Simulation summary

Q: What does GGA-PBEsol give for N diffusion along the coincidence interface of Mo(110) with bcc Ta(110) (matched at 9:8 surface cells, rotated by 19.5°, Ta strained by 1.1% and 1.1%) (remark: the same calculation in r2SCAN missed its lab check; an idealized interface; metastable, as the host can rebuild around the defect; the defect probably lies lower away from the interface; an atom of the conductor has entered the other material)?
A: The interstitial N migration energy along [-111] is 1.35 eV and the interstitial N migration energy along [1-12] is 1.38 eV.

Q: What does r2SCAN meta-GGA give for diffusion of N along a Σ9 (221)[1-10] symmetrical tilt grain boundary in body-centred cubic Mo (remark: this method missed its lab check)?
A: The interstitial N migration energy along [1-10] is 1.32 eV and the interstitial N migration energy along [11-4] is 2.12 eV.